{"compound": "bixbyite indium(III) oxide", "space_group": "Ia-3", "system": "Cr_In center, at the In site with 6 O neighbors (average distance 2.19 Å), spin moment 1 μB in the +2 charge state and 2 μB in the +1 charge state", "method": "DD-r2SCAN", "remark": "such values missed their lab check", "vertical emission energy for recombination of a conduction band electron with the defect in charge state +2 [eV]": 1.43}
{"compound": "baddeleyite-type hafnia", "system": "P_O center, oxygen site having 3 hafnium neighbours, mean distance 2.08 Å, excess of spin-up over spin-down worth 0 μB at charge +5 and 1 μB at charge +4, charge +4 relaxed to a metastable form", "method": "hybrid DFT (HSE06)", "remark": "it has rearranged away from the named sites; one charge is never the lowest (negative U); the host also self-traps holes; such energies were too low in their lab check", "vertical PL energy, valence band hole captured by the defect at q = +4 [eV]": 0.56, "vertical photoionization energy for hole emission from charge state +5 [eV]": 4.39}